{"compound": "low quartz (SiO2)", "system": "nitrogen-copper pair (N_O–Cu_i), charge -1, spin 1/2, about C1 symmetry, nucleus: O with 2 Si at 1.59 to 1.65 Å, 3.7 Å from the atom with the most spin", "method": "HSE06", "remark": "this charge is never the stable one", "isotropic hyperfine parameter a for ¹⁷O [MHz]": -9.51, "¹⁷O anisotropic hfi parameter (A∥ − a)/2 [MHz]": -1.35, "eQV_zz/h at the ¹⁷O nucleus [MHz]": -5.50, "asymmetry of the EFG tensor": 0.42, "net spin within the atom's Voronoi cell [electrons]": 0.009, "PAW-sphere s spin population of the atom [electrons]": 0.001}
{"compound": "monoclinic HfO2", "space_group": "#14", "system": "copper substituting for hafnium (Cu_Hf), charge +1, spin 1, about C1 symmetry, nucleus: O with 2 Hf at 2.06 to 2.09 Å and 1 O at 2.30 Å, 2.71 Å from the atom with the most spin", "method": "DD-PBE0 on HSE06 geometries", "remark": "a lower, rearranged state exists; the ground state is unsure", "isotropic hyperfine parameter a for ¹⁷O [MHz]": -21.8, "¹⁷O anisotropic hfi parameter (A∥ − a)/2 [MHz]": -56.6, "eQV_zz/h at the ¹⁷O nucleus [MHz]": -12.2, "net spin within the atom's Voronoi cell [electrons]": 0.731}